DFT results

crystal, space group, system, functional, result
BaSrCa2Pt, P4/mmm, -, r2SCAN meta-GGA, average QTAIM atomic volume of Ba 37.3 Å^3; average QTAIM atomic volume of Sr 59.5 Å^3; average QTAIM atomic volume of Ca 25.7 Å^3; average QTAIM atomic volume of Pt 58.8 Å^3
BaInSb, Pnma, -, r2SCAN+rVV10, Sb 5s-band center vs. E_F (occupied states) -9.19 eV; number of electrons in occupied 5p states per Sb atom 4.3; Sb 5p-band center vs. E_F (occupied states) -2.15 eV
Zr8Rh3Ag, P4/mmm, -, r2SCAN meta-GGA, EFG tensor eigenvalue V_zz for Ag -5.85 ×10²¹ V/m²; silver electric field gradient (EFG) asymmetry parameter 0.00
TiN, R3m, -, r2SCAN meta-GGA, density of states at the Fermi level 0.17 per eV per atom
NbMnFeGe, F-43m, -, r2SCAN meta-GGA, colour parameter L* 75; colour parameter a* 4; CIELAB b* -3; C* 5
LiAgSe, Pmn21, -, r2SCAN meta-GGA, splitting of the top two valence bands 0.95 eV
LaPt2Al4Si, P4/nmm, -, r2SCAN meta-GGA, width of the hyperbolic region 0.00 eV; mean imaginary dielectric constant ε₂ due to interband transitions at wavelengths of 800 to 2500 nm 32
EuC6, P63/mmc, -, r2SCAN+U, average europium spin moment with its induced spin polarisation included 7.14 μB
Sr3InGaSn2, Imm2, -, r2SCAN meta-GGA, partial DOS of Sr 4d states at E_F per eV and Sr atom 0.33; partial DOS of In 5s states at E_F per eV and In atom 0.045; partial DOS of In 5p states at E_F per eV and In atom 0.21; partial DOS of Ga 4s states at E_F per eV and Ga atom 0.045; partial DOS of Ga 4p states at E_F per eV and Ga atom 0.23; partial DOS of Sn 5s states at E_F per eV and Sn atom 0.003
Np2AsN2, P-3m1, 237Np Mössbauer spectrum, r2SCAN meta-GGA, "δ_IS (Np, rel. to NpAl2) -13 mm/s"
SiTeSe, C2/m, -, r2SCAN+rVV10, worst-axis resistivity scaling figure of merit ρ_0 × λ 874 ×10⁻¹⁶ Ω m²
Sr3In2(PO4)4, P21/c, -, r2SCAN meta-GGA, hull distance 0.0 meV/atom; atomization energy per atom 5.50 eV/atom; mass density 4.28 g/cc
CsFeI4, P21/c, -, r2SCAN+U+rVV10, elastic constant C44 5.6 GPa; elastic constant C55 4.9 GPa; elastic constant C66 3.7 GPa; elastic constant C15 2.0 GPa; elastic constant C25 0.2 GPa; elastic constant C35 -1.7 GPa
Zn3TeO6, R3, -, r2SCAN meta-GGA, elastic constant C15 -6.1 GPa
Ca2Mg5P3N2, I4/mmm, -, r2SCAN meta-GGA, colour parameter L* 49; colour parameter a* -2; CIELAB b* -11; C* 12
SrPd2Al9, I41/amd, -, r2SCAN meta-GGA, elastic constant C11 139 GPa; elastic constant C12 78.9 GPa; elastic constant C13 72.5 GPa; elastic constant C33 113 GPa; elastic constant C44 30.1 GPa; elastic constant C66 67.4 GPa
Li2CoSnO4, C2, -, HSE06 hybrid DFT, computed energy band gap 2.89 eV
NaTaCl6, P21/c, -, r2SCAN+rVV10, elastic constant C11 22.5 GPa; elastic constant C12 8.9 GPa; elastic constant C13 9.5 GPa; elastic constant C22 26.6 GPa; elastic constant C23 10.4 GPa; elastic constant C33 22.8 GPa
Cs4PoSe, P4/mmm, -, r2SCAN+rVV10, number of electrons in occupied 5p states per Cs atom 6.0; occupied Cs 5p band centre relative to the VBM -8.63 eV; number of electrons in occupied 6p states per Po atom 5.3; occupied Po 6p band centre relative to the VBM -0.28 eV; number of electrons in occupied 4p states per Se atom 5.4; occupied Se 4p band centre relative to the VBM -0.37 eV
EuH2, P63/mmc, -, r2SCAN meta-GGA, imaginary part of the interband dielectric function at 3 eV 1.0; imaginary part of the interband dielectric function at 5 eV 8.2
TmCo6Ge6, P6/mmm, -, r2SCAN meta-GGA, unscreened Drude plasma energy 2.27 eV; lowest plasmon frequency 19.27 eV; solar-weighted absorptance of an optically thick sample 47 %; daylight transmittance of a 10 nm film 27 %; mean imaginary dielectric constant ε₂ due to interband transitions at wavelengths of 800 to 2500 nm 43
Sr2Ga5Al3, Ibam, -, r2SCAN meta-GGA, imaginary part of the interband dielectric function at 0.5 eV 45; imaginary part of the interband dielectric function at 0.75 eV 31; imaginary part of the interband dielectric function at 1 eV 20; imaginary part of the interband dielectric function at 1.25 eV 20; imaginary part of the interband dielectric function at 1.5 eV 24; imaginary part of the interband dielectric function at 2 eV 28
Ti2WRu, P4/mmm, -, r2SCAN meta-GGA, density of states at the Fermi level 0.72 per eV per atom
Ba2CoF6, P-1, -, r2SCAN+U, bandgap pressure coefficient α_P -12.7 meV/GPa; computed band gap volume deformation potential 0.89 eV; computed slope of the minimum direct gap vs. ln(V/V_0) 0.90 eV; logarithmic volume derivative of the magnetic moment 0.02; B 70.0 GPa